Simulation summary

With r2SCAN, we obtain for Ga3InSb4 in P-43m a crystal density of 5.540 g/cm3, a mean distance to the closest neighbouring atom of 2.689 Å, an a-axis length of 6.241 Å and an average distance from the Sb site to its 4 nearest neighbors of 2.703 Å. With SevenNet-l3i5 (machine-learned potential), we obtain for Zn3Cu2Mg in Cmmm a volume per atom of 15.4 A^3/atom. Calculations on Cd2HgS2Te in P3m1 with PBEsol (remark: without LO-TO splitting) yield a highest-frequency Γ mode without LO–TO splitting of 284 1/cm. With PBEsol+D3, we obtain for HgCd3S2Se2 in P3m1 an E_f of -0.53 eV/atom. Calculations on BiY6O12 in R-3 (-2.4% uniaxial strain parallel to [0001]) with LDA (VWN) yield a DOS near EF (about ±0.4 eV) of 0.574 states/eV per atom. With PBEsol, we obtain for Ga2In3As4P in Cm a VRH shear modulus G of 32.91 GPa, a polycrystalline Young's modulus (Hill) of 83.93 GPa, a maximum zone-centre vibrational frequency of the computational cell of 318.4 1/cm, an energy of mixing ΔE_mix (reference states: Ga5As4P and In5As4P, both in space group Imm2) of 16.94 meV per atom, a VRH Poisson's ratio of 0.275 and a HV (empirical estimate) of 4.969 GPa. With PBEsol, we obtain for Y3AlN4 in R3m an E_f of -1.34 eV/atom. Calculations on Mg3ZnO4 in Pmm2 (at 8 GPa) with PBEsol yield a computed bandgap energy of 1.91 eV. Calculations on NbMo5PtAl in Pmm2 with PBEsol yield an incompressibility of 253 GPa. Calculations on Zn2Cd3STe4 in Imm2 with r2SCAN (remark: without LO-TO splitting) yield a highest-frequency Γ mode without LO–TO splitting of 247 1/cm. With PBEsol, we obtain for barium aluminum tantalate (Ba2AlTaO6) in Fm-3m (uniaxial [001] strain of +1.5%, laterally clamped) a strain energy of 2.031 meV per atom and a σ_uniaxial (tensile > 0) of 3.755 GPa. Calculations on tetragonal CoRh2Sb with LDA (remark: doubtful: it includes the strain energy of another functional's geometry) yield an E_f of -0.13 eV/atom. With r2SCAN, we obtain for Ca2LiNSe in P4/mmm (keeping the LiCa2NTe lattice) a mean distance to the closest neighbouring atom of 2.480 Å and an average distance from the Se site to its 12 nearest neighbors of 3.315 Å. Calculations on CaZrN2 in R-3m with r2SCAN yield a computed lowest direct band-gap energy E_dir of 1.477 eV. Calculations on Sr2H3Br in P-3m1 (on the lattice of Ba2H3Br) with SOGGA (remark: without LO-TO splitting) yield a highest-frequency Γ mode without LO–TO splitting of 822 1/cm. Calculations on HfZrGa2 in Amm2 with PBEsol yield a volume per atom of 18.4 A^3/atom. With rev-vdW-DF2, we obtain for Zn2GeSiSbP3 in P1 (remark: doubtful: it includes the strain energy of another functional's geometry) an E_f of -0.15 eV/atom. Calculations on Pb2K4S2TeSe in Pm with r2SCAN yield a volume per atom of 38.0 A^3/atom. Calculations on Ru2MoHf3 in P4/mmm with HSE06 yield an incompressibility of 196 GPa. Calculations on NiCoTiHf in Amm2 (keeping the HfZrCoNi lattice) with HSE06 yield a DOS near EF (about ±0.2 eV) of 0.683 states/eV per atom and an avg. Fermi velocity vF of 3.086 10⁵ m/s. Calculations on TaMg2N3 in C2/m with PBEsol yield a θD^el of 668.9 K. With LDA, we obtain for Sr4O2IBr3 in Cm (remark: doubtful: it includes the strain energy of another functional's geometry) an energy of mixing ΔE_mix (reference states: Sr2OI2 and Sr2OBr2, both in space group Ibam) of 7.845 meV per atom. With revTPSS, we obtain for Sn6NiCoRe4 in Immm (remark: doubtful: it includes the strain energy of another functional's geometry) an E_f of 0.15 eV/atom. Calculations on MgCd5ZnTe7 in R3m with MACE-MPA-0 (machine-learned potential) yield a VRH shear modulus G of 12.43 GPa, a polycrystalline Young's modulus (Hill) of 33.27 GPa, an elastic constant C11 of 54.51 GPa, an elastic constant C12 of 25.86 GPa, an elastic constant C13 of 21.87 GPa and an elastic constant C33 of 61.33 GPa.